Simulation summary

## Ag3Au5 (1 1 0) (space group Cmmm)
DFT-r2SCAN results
workfunction: 4.82 eV